Calculated properties

KNaThCl6 (space group No. 163) / r2SCAN+rVV10 / normalized first moment of the occupied Cl 3p projected density of states about the VBM -0.80 eV